Calculated properties

| compound | space group | system | functional | remark | result |
|---|---|---|---|---|---|
| BaAuSF | Cmme | - | r2SCAN with HSE06 band edges | - | p-type pinning level above the valence band edge -1.02 eV; n-type Fermi-level limit below the conduction band edge 1.10 eV |
| Ti$_8$GeSi$_7$(01$\bar{1}$) surface | P$\bar{1}$ | outermost layer Ti, subsurface Si, Si, Ti and TiGe | r2SCAN | - | work function 3.9 eV |
| AgCd2AlTe4 | I-42m | (101) surface, ending in half a plane of Ag over Te | r2SCAN+rVV10 | - | average surface stress (f$_{xx}$ + f$_{yy}$)/2 (positive in tension) 0.0 N/m |
| AsS2 | P21 | (11-1) surface, ending in S over AsS, from the bulk band edges | r2SCAN+rVV10 | - | CBM depth below vacuum 4.2 eV |
| double perovskite lanthanum zinc titanate | - | zinc monovacancy, in the growth limit that most favours this defect | r2SCAN with HSE06 band edges | further charges may be stable | midgap formation energy 0.42 eV |
| Ir$_4$Si$_5$ | P2$_1$/m | neutral silicon monovacancy, 2e site (0.49, 0.25, 0.92), under Si-rich conditions | r2SCAN | - | formation enthalpy 1.9 eV |
| niobium dioxide (NbO$_2$) | I4$_1$/a | pair of Nb_O and O_Nb antisite defects, charge: 0 | r2SCAN | ends as another defect, in which an exchanged atom lies far from the site that it was given | defect formation energy E$_{form}$ of a closely spaced antisite pair 9.54 eV |
| Ba$_2$Pd$_2$Ga$_3$(20$\bar{1}$) surface | C2/m | outermost layer Ba, subsurface Ga | r2SCAN | - | work function 2.0 eV |
| Ca$_3$MnN$_3$ | Cmcm | - | r2SCAN | - | Mn–N nearest-neighbor distance 1.77 Å; Ca–N nearest-neighbor distance 2.38 Å |
| ScVTe$_2$O$_8$ | P2$_1$/c | tellurium antisite on the scandium site | r2SCAN+rVV10 with HSE06 band edges | - | transition level (3+/+) above E$_v$ 1.69 eV; transition level (3+/+) below E$_c$ 2.31 eV; donor level (+/0) above E$_v$ 2.98 eV; donor level (+/0) below E$_c$ 1.02 eV |
| Ba$_3$SrNb$_2$O$_9$(10$\bar{1}$0) surface | P6$_3$/m | outermost layer 2 Ba (out of Ba$_2$Nb$_2$), subsurface 2 O, O, O, 2 Nb (out of Ba$_2$Nb$_2$) and 2 O, from the bulk band edges | r2SCAN | - | CBM depth below vacuum 0.0 eV |
| Sn$_2$Te$_5$(20$\bar{1}$) surface | C2/m | outermost layer Te, subsurface Te and Sn | r2SCAN+rVV10 | - | γ$_{surf}$ 0.3 J/m2 |